compound  space group  case  method  remark  result  experiment
calcite-type InBO₃  -  -1.5% (0001) biaxial strain  HSE06@PBE  -  calculated Eg 4.76 eV  unstrained InBO3 (calcite type, R-3c): band gap = 5.3 eV (powder)
VTiO4  Cmmm  -  PBEsol  -  volume 10.0 Å3/atom  -
Mo6PtAl  P-4m2  +3% uniaxial strain along [100]  LAK  -  electronic density of states near the Fermi level (within about 0.4 eV) 0.704 states/eV per atom  -
ScAl₂  Fd3̄m  in the DyAl₂ lattice  PBEsol  doubtful  average nearest-neighbor distance 2.913 angstrom; average of the 16 shortest interatomic distances from the Sc site 3.266 angstrom  -
IrRu₂NiGe₂  P4̄m2  -  SevenNet-l3i5 (machine-learned potential)  -  volume 14.1 Å3/atom  -
SnGeSi₁₀  Cm  -3% biaxial strain in (100), no Poisson relaxation  GLLB-SC  -  harmonic average of the effective mass of holes over crystal directions 0.229 m0  -
HfZr4CN4  R-3m  -  MACE-MPA-0 (machine-learned potential)  -  E_f -1.61 eV atom⁻¹  -
rhombohedral perovskite LaAlO₃  -  +3% uniaxial strain parallel to [0001]  SevenNet-l3i5+D3(BJ) (machine-learned potential)  -  strain energy Es 10.02 meV/atom; axial stress under uniaxial loading (tensile positive) 9.720 GPa  -
HfNb₄N₅  I4/mmm  -  PBEsol  -  electronic density of states near the Fermi level (within about 0.2 eV) 0.376 states/eV per atom  -
VS₂  P3̄m1  in the HfS₂ lattice  LDA (VWN)  -  magnetization M 0.35 μB per atom  -
AuAg₄  Ccce  in the AuSn₄ lattice  LAK  doubtful: a control may not isolate what it is meant to, or may not be quite as described  electronic density of states near the Fermi level (within about 0.2 eV) 0.320 states/eV per atom  -
ordered CdS₀.₅Se₀.₅  R3m  +1% (0001) biaxial strain  vdW-DF  -  calculated lowest direct bandgap 0.557 eV  -
ScTaO4  P-4m2  -  AM05  doubtful: it includes the strain energy of another functional's geometry  E_f -3.12 eV atom⁻¹  -
TiRuIrAl  P4mm  +3.6% (110) biaxial strain  MACE-MPA-0 (machine-learned potential)  -  lowest optical phonon frequency at Γ (imaginary shown as negative) 101.3 cm⁻¹  -
fluorite-type CoSi₂  Fm3̄m  -3% (001) biaxial strain  SevenNet-0 (machine-learned potential)  -  lowest optical phonon frequency at Γ (imaginary shown as negative) 193.3 cm⁻¹  -
ordered ZnS₀.₈Se₀.₂  R3m  -  PBE  -  ρ 4.260 g/cm3; average nearest-neighbor distance 2.366 angstrom; unit cell dimension a 3.890 angstrom; c 47.67 angstrom; average of the 4 shortest interatomic distances from the Zn site 2.383 angstrom  -